Computed values

| Formula | Case | Functional | Remark | Result |
|---|---|---|---|---|
| H_i near the SiO2/Si0.75Ge0.25(110) interface, Si0.75Ge0.25 strained to Si | 0.1 Å into the Si0.75Ge0.25 from interface 2, bonded to 1 O at charge +1, bonded to 1 Si at charge -1 | TASK | one site in one model; its depth differs with its charge; the same calculation in HSE06 missed its lab check | (+1/-1) charge transition level above the VBM of Si0.75Ge0.25 0.22 eV |
| interstitial hydrogen near the interface of a pseudomorphic Si0.75Ge0.25 layer on Si(001) | depth 4.1 Å in Si (interface 1), bonded to 2 Si in charge state +1 and to 1 Si in charge state -1 | TASK | one site in one model; a metastable level in HSE06; the same calculation in HSE06 missed its lab check | (0/-1) charge transition level above the VBM of Si0.75Ge0.25 0.33 eV |